Q: What does rVV10 give for NpNi2Ge2 (space group I4/mmm) (remark: not the ground state)?
A: The net spin moment is 0.80 μB/atom.

Task: estimate the HSE06 hybrid DFT result for the (112̄0) surface plane of AgCu₂Ni (space group R3m) (film thickness 6.6 Å).
Answer: net spin moment 0.23 μB/atom